DFT results

Q: What does PBEsol give for ordered Cd₀.₂₅Zn₀.₇₅Se (R3m) (-2.4% biaxial strain in the (11-20) plane)?
A: The lowest optical phonon frequency at Γ (imaginary shown as negative) is 29.74 1/cm.